Simulation summary

1. TaAl$_3$ (tantalum trialuminide) (I4/mmm), D0₂₂, (110)[1-11] shear, other stress components relaxed: RPBE (remark: not checked against measurements; in r2SCAN an instability sets in before the peak) engineering shear strain γ at the ideal shear strength 21 %
2. OsAl (Pm-3m), Y diffusing by the vacancy mechanism, substituting for Os, as a complex with a vacant Os site: r2SCAN (remark: this method missed its lab check; an upper bound) E$_a$ for diffusion at constant c$_v$ 2.52 eV
3. free-standing Al$_2$O$_3$(010) (θ parent phase, C2/m, thickness of 10 cation layers), hkl in the 11.8 × 2.9 × 5.6 Å cell setting, 3 H$_2$O/64 Å² adsorbed on each face: one-shot HSE06 on r²SCAN+rVV10 orbitals and geometries (remark: this method missed its lab check; sensitive to the arrangement of H; the k-mesh can miss a band edge) ionisation energy I from bulk E$_v$ (mean of top and bottom faces) 8.24 eV
4. zinc blende gallium monoarsenide, interstitial N atom ($\mathrm{N_{i}}$), C2v-symmetric defect, net charge 0: r2SCAN N-As bond distance at the defect in the 64-site cell with one k-point 1.791 Å, total spin moment m$_{spin}$ 1 μB
5. β-Ga2O3 (C2/m), Se on O's site, charge +3, spin 1/2, on the O site with 3 Ga at a mean 1.91 Å, about C1 symmetry, nucleus: O with 3 Ga at 1.85 to 1.97 Å, 2.95 Å from the atom with the most spin: DD-PBE0 on HSE06 geometries (remark: this charge is never the stable one) isotropic part of the ¹⁷O hyperfine tensor -19.6 MHz, ¹⁷O anisotropic hfi parameter (A∥ − a)/2 -9.44 MHz, C$_Q$(¹⁷O) 5.85 MHz, integrated spin magnetization in the atom's Voronoi volume 0.059 electrons
6. monoclinic hafnium(IV) oxide (P2$_1$/c), Ti–S defect pair ($\mathrm{Ti_{Hf}}$–$\mathrm{S_{O}}$), charge -2, spin 1, on the O site with 3 Hf at a mean 2.08 Å, about C1 symmetry, nucleus: O with 3 Hf at 2.10 to 2.19 Å and 1 Ti at 2.28 Å, 2.28 Å from the atom with the most spin: r²SCAN on HSE06 geometries (remark: the sign means little, as η is near 1) C$_Q$(¹⁷O) -0.68 MHz
7. H2 adsorbed on Si(111), with one Cl on each top Si atom, coverage 0.87 per nm², intact: ωB97M-V//r²SCAN+rVV10 (remark: not checked against measurements) E$_{ads}$ (negative for stable adsorption) -0.05 eV
8. amorphous InGaZnO4, In atom (bonded to 5 O; to 6 O without the defect; 2.57 Å from the defect) at interstitial H (charge +1; as a hydroxyl; nearest metals Zn at 2.6 Å, In at 2.6 Å, Ga at 2.6 Å, In at 2.7 Å and Zn at 2.8 Å): r2SCAN (remark: not checked against measurements; a learned potential made the glass; includes a lasting rearrangement of the glass; without the cell's charged background, about 0.2 eV higher per unit of positive charge; with the core hole its sign may differ) initial-state In 1s core-level binding energy shift relative to the In average in the defect-free film 0.11 eV, initial-state In 1s core-level shift (CLS) from the same atom's binding energy in the pristine structure 0.22 eV
9. Ti5Si3 (P63/mcm), C migration by the interstitial mechanism, in the slowest direction, within the (001) plane: r²SCAN+rVV10 + harmonic transition-state theory on rescaled r²SCAN geometries and vibrations (remark: not checked against measurements; a lower path may have been missed) log₁₀ D (D in m²/s) at 100 °C -58.3, log₁₀ D (D in m²/s) at 400 °C -34.7, log₁₀ D (D in m²/s) at 800 °C -23.8, activation energy for diffusion from the Arrhenius slope at 400 °C 3.91 eV, log₁₀ of the diffusivity prefactor in m²/s at 400 °C -5.4
10. the transition state of the gas-phase silylation NiCl2 + SiHCl3 → Ni(SiCl3)Cl + HCl, triplet path: ωB97X-D3(BJ) Ni···Cl separation in the bond undergoing cleavage 2.34 Å, Ni–Cl Mayer BO (bond being broken) 0.56, H···Si separation in the bond undergoing cleavage 1.99 Å, H–Si Mayer BO (bond being broken) 0.25, interatomic distance R(Ni-Si) of the incipient bond 2.35 Å, Ni–Si Mayer bond order (forming bond) 0.64
11. a-Si$_3$N$_4$ with coverages of 4.3 nm⁻² for F and 4.3 nm⁻² for NH, etch step (*N)2(*NH)SiF + HF(g) → (*N)(*NH)SiF2 + *NH (HF breaking the Si-N back bond (to *N)), at the silicon atom that originally has one 1.59 Å Si-F bond and 1.69, 1.80 and 1.84 Å Si-N bonds, losing the 1.80 Å bond, 1.16 nm² per cell: rev-vdW-DF2//r²SCAN+rVV10 (remark: not checked against measurements; one patch of a glass that a learned potential made; one site of one small amorphous model; the surface is metastable, as it has a lower form) initial-state adsorption energy E$_{ad}$ (negative for binding) -0.47 eV, E(product) − E(separated reactants) at the best site found -1.93 eV
12. reactant complex of the gas-phase ligand exchange Cu(acac)2 + SiH(CH3)3 → CuH(acac) + Si(CH3)3(OC(CH3)(CHC(CH3)(O))), doublet; acac: acetylacetonate: ωB97X-D3(BJ) Si–O distance (bond formed in the reaction) 3.68 Å, Si-O Mayer bond order (bond formed by the reaction) 0.00
13. MgO (Fm-3m), B on Mg's site next to F on O's site, charge 0, atom: B with 2 O at 1.46 to 1.47 Å and 3 Mg at 2.30 to 2.35 Å, part of the defect: r2SCAN B Bader charge q (ground state) 0.91 e
14. a-SiO$_2$, surface OH number density = 4.1 per nm², etch step (*O)SiF3 + HF(g) + NH3(g) → *OH + NH3(g) + SiF4(g) (HF breaking the last Si-O back bond, with NH3 as the proton's relay; once the site has reacted with 2 HF), four-coordinate silicon site, initial bond distances 1.57, 1.57 and 1.57 Å to fluorine and 1.59 Å to oxygen, 1.45 nm² cell: r²SCAN+rVV10 (remark: one patch of a glass that a learned potential made; one site of one small amorphous model; the saddle covers only a later part of the step; the saddle may be that of another motion; the surface is metastable, as it has a lower form) lower bound on the imaginary-mode wavenumber of the transition state 38 1/cm
15. amorphous multicomponent oxide with In, Ga and Zn cations in a mole ratio of 3:1:2, In atom (with a share of the trapped electrons; neighbours O at 2.08, 2.09, 2.14 and 2.14 Å; H at 1.98 Å; nearest metal Zn at 3.11 Å; 1.98 Å from the defect) at an O vacancy with one H 3.3 Å away (charge -1; as H on metal; the missing O was bonded to 3 In and 1 Zn; the metals nearest to the vacant site are In at 1.7 Å, In at 2.1 Å, In at 2.5 Å, In at 2.7 Å and Zn at 3.7 Å): LAK ΔSCF on r²SCAN geometries (remark: not checked against measurements; a learned potential made the glass; it may ionize in a larger cell; metals trap two of the electrons, and in HSE06 such forms are almost never as stable as charge +1; without the cell's charged background, about 0.2 eV higher per unit of positive charge) In 3d binding energy relative to the average for indium in the defect-free film -0.46 eV
16. cubic boron monoarsenide, vacancy–Be defect pair ($\mathrm{V_{As}}$–$\mathrm{Be_{B}}$), charge 0, atom: Be with 3 As at 2.18 Å, part of the defect: PBEsol ΔSCF on r²SCAN geometries (remark: such values missed their lab check, which had only other elements; one k-point can split like atoms by about 0.3 eV) Be 1s core-level binding energy shift relative to substitutional Be on the B site in charge state -1 1.67 eV
17. amorphous ZrO2 on amorphous Al2O3, O atom (bonded to 1 H at 1.01 Å, 1 Al at 1.82 Å and 1 Zr at 2.41 Å; bonded to the added H; 1.0 Å into the amorphous Al2O3 from the interface) at interstitial H (charge +1; 1.8 Å into the amorphous Al2O3 from the interface) in a stack: HSE06 ΔSCF (remark: atoms' shifts narrowly missed their lab check; one small model of the interface) O 1s CLS vs. the same atom with the defect absent 1.60 eV
18. SiF$_3$–OSi(OH)$_3$ + H2O (aqueous Si–O cleavage, SiO$_2$ cluster model), 4 additional explicit water molecules, pure water, associative mechanism: ωB97M-V/SMD//B3LYP-D4 (remark: this method missed its lab check) E$_{elec}$ rel. to isolated reactants (TS4, Si-O breaking) -28.4 kJ mol⁻¹, ΔE$_{elec}$ of the product complex vs. separated reactants -64.3 kJ mol⁻¹
19. W_Mo defect in freestanding single-layer 2H-MoS$_2$ at +2% biaxial strain: rev-vdW-DF2 (remark: a lower bound, as the guest's own compounds aren't counted; not checked against measurements) neutral defect formation energy (Mo-rich, W from bcc W) 0.16 eV, neutral defect formation energy (S-rich, W from bcc W) -2.48 eV
20. originally bare rutile-type SnO$_2$(110) slab with 3.1 O nm⁻² removed and 2 F added in place of each, in-plane supercell area: 1.29 nm2: RPBE//r²SCAN+rVV10 (remark: sensitive to the slab's thickness) surface-modification-induced change in vacuum level relative to the electrostatic potential at the slab center 1.16 eV
21. clean hexagonal La$_2$O$_3$(0001), surface O atom (bonded to O and 3 La; 2.3 Å below the adsorbate-free surface's top heavy atom; one of 2 alike) beside reacted H2O2 (split into 2 × OH (on La)), coverage 0.83 × 10¹⁴ cm⁻²: PBEsol ΔSCF on r²SCAN+rVV10 geometries (remark: its lab check passed, but had no case like this; other products may be lower; a little less sure, as it converged slowly) binding energy E$_b$ of the oxygen 1s level with respect to the vacuum level of the surface without adsorbates (calibrated to one measured line) 536.28 eV
22. coherent epitaxial Si$_{0.5}$Ge$_{0.5}$ film on Si(001), Si atom (bonded to 1 H at 1.64 Å, 3 Si at 2.33 to 2.34 Å and 1 Ge at 2.56 Å; bonded to the added H; 0.4 Å into the Si0.5Ge0.5 from the interface) at interstitial H (charge -1; 0.5 Å into the Si from the interface) in a stack: r²SCAN ΔSCF on HSE06 geometries (remark: atoms' shifts narrowly missed their lab check; one small model of the interface; the frozen core made Si's shifts 12% too large in test molecules) Si 2p core-level shift (CLS) from the mean binding energy inside the Si$_{0.5}$Ge$_{0.5}$ in the absence of the defect -0.46 eV
23. reaction Ru(cod)(CO)3* → Ru(cyclo[CCH2CH2CHCHCH2CH2CH])(CO)3* + H* on Ru(0001) precovered with 7.5 NH per nm², 1.59 nm² cell, cod: 1,5-cyclooctadiene: rev-vdW-DF2 (remark: this method missed its lab check on clean surfaces' barriers; it may split as it lands; the layer has a lower arrangement that the search missed; the barrier may be too high, as the path starts above the reactants' lowest state; the saddle has no imaginary mode on a rigid slab) energy barrier for the surface reaction from the adsorbed initial state 1.03 eV
24. amorphous Ga-Zn-O with Ga:Zn = 1:5, O atom (bonded to 4 Zn; 3.32 Å from the defect) at an O vacancy (charge +2; the missing O was bonded to 1 Ga and 2 Zn; nearest metals Ga at 2.4 Å, Zn at 2.7 Å, Zn at 2.7 Å, Zn at 2.7 Å and Zn at 2.8 Å): LAK on r²SCAN geometries (remark: such values missed their lab check; a learned potential made the glass; the sign means little, as η is near 1) electric quadrupole coupling constant C_Q of the O-17 nucleus 1.41 MHz